We ran r²SCAN on AgSn2Sb [R-3m] (-1.5% biaxial strain in the (0001) plane, other dimensions held) and found that its average DOS within approximately ±0.2 eV of the Fermi level is 0.380 states/eV per atom, its average electron speed at the Fermi level is 10.36 10⁵ m/s, its total energy per atom referenced to zero strain is 4.770 meV per atom and its mean biaxial stress (tension positive) is -1.962 GPa.

When monoclinic AgSi2Sb2As [#9] is calculated with PET-OMat-S (machine-learned potential), the compression modulus is 51 GPa.

We ran PET-OMat-S (machine-learned potential) on trigonal Co2AuCu2In [#156] (remark: without LO-TO splitting) and found that its highest optical phonon frequency at Γ is 223 cm⁻¹.

When Cu4NiAl5 [P4/mmm] is calculated with HSE06, the V/N is 12.9 Å³ per atom.

We ran HSE06 on cubic PbSrBiSbO6 [#216] and found that its V/N is 15.2 Å³ per atom.

When LiFeI4 [P2/m] (spins alternating (001) planes) is calculated with HSE06 (remark: doubtful: a label or description may not fit the structure that was computed), the maximum spin magnetic moment on a single atom is 3.893 Bohr magnetons.

When Rh5Ni3 [I-4m2] is calculated with HSE06, the calculated VBM–CBM gap is 0.00 eV.

When rhombohedral Hg3Al2Se6 [#146] is calculated with MACE-MPA-0 (machine-learned potential), the lowest optical-branch frequency at the BZ center (negative for an imaginary mode) is 24.71 cm⁻¹.

We ran PET-OMat-S (machine-learned potential) on cubic Cu3AsSe4 [#215] (-2% uniaxial strain along [001]) and found that its total energy per atom referenced to zero strain is 0.900 meV per atom and its σ (uniaxial, tension positive) is -0.644 GPa.

We ran LDA on tetragonal Rh2Al3 [#139] and found that its average DOS within approximately ±0.2 eV of the Fermi level is 0.549 states/eV per atom.

We ran GGA-PBEsol on BaSrPt2Ga3 [Cm] and found that its V/N is 22.2 Å³ per atom.

We ran HSE06 on monoclinic MgPb2SnTe4 [#10] and found that its calculated Eg^dir is 0.718 eV and its hole effective mass (harmonic mean over directions) is 0.072 m₀.